DFT results

According to rSCAN, C15 CaAl2 (Fd-3m) has a density of electronic states g(E) within roughly 0.2 eV on either side of the Fermi level of 0.408 states/eV per atom.
According to MACE-MPA-0 (machine-learned potential), orthorhombic Sc2PbZrO6 (Pmn2_1) (+3% [100] uniaxial strain) has a mean atomic volume of 13.1 Å³/atom.